Computed values

Crystal, Symmetry, System, experimental value, Theory, Remark, Result
Zn7P, "Fm-3m, no. 225", -, -, LDA (VWN), -, mean density of states in a window of roughly ±0.2 eV centred on E_F 0.302 states/eV per atom
BaCaTe2, R-3m, -, -, HSE06, -, calculated E_g 2.20 eV
CsNa2P, R3m, -, -, GGA-PBEsol, without LO-TO splitting, highest optical phonon frequency at Γ 227 cm⁻¹
SrCa2O3, "P-3m1, no. 164", -, -, r²SCAN, -, minimum optical phonon frequency ω_min at the Γ point (imaginary modes negative) 120.0 cm⁻¹; direction-averaged optical dielectric constant 3.537; isotropically averaged refractive index n(λ → ∞) 1.881; extraordinary minus ordinary refractive index 0.001
Ir8CoRu, "P4/m, no. 83", -, -, LDA, -, mean density of states in a window of roughly ±0.4 eV centred on E_F 1.048 states/eV per atom
ordered In0.5Ga0.25Al0.25N, "R3m, no. 160", -, -, PBEsol+D3, -, atomic volume 13.1 Å³ per atom
MoWB, "Cmcm, no. 63", -, -, r²SCAN, -, ρ 13.17 g/cm^3; mean distance to the closest neighbouring atom 2.221 angstrom; lattice parameter along the a axis 3.168 angstrom; lattice parameter b 14.74 angstrom; c 3.137 angstrom; average of the 6 shortest interatomic distances from the Mo site 2.345 angstrom
NiPtAl2, I-4m2, -, -, MACE-MPA-0 (machine-learned potential), without LO-TO splitting, highest optical phonon frequency at Γ 337 cm⁻¹
Ba2MgO2I2, "I4/mmm, no. 139", -, -, TASK, -, conduction-band effective mass 0.54 mₑ
NiAuPb2, "P-3m1, no. 164", -, -, LDA, -, atomic volume 20.7 Å³ per atom
ordered Cs0.25Rb0.5Li0.25F, "Imm2, no. 44", -, -, HSE06, -, enthalpy of formation -2.71 eV/atom
chalcopyrite ZnGeP2, -, "+3.38% shear, axes [100] and [001]", "unstrained ZnGeP2 (chalcopyrite, I-42d): static permittivity = 11.48", r²SCAN, -, static dielectric constant κ 12.3